DFT results

| formula | symmetry | theory | lowest optical phonon at the zone centre (negative if imaginary) [cm⁻¹] |
|---|---|---|---|
| LiInS2 | P3m1 | PET-MAD-S 1.6 (machine-learned potential) | 62.30 |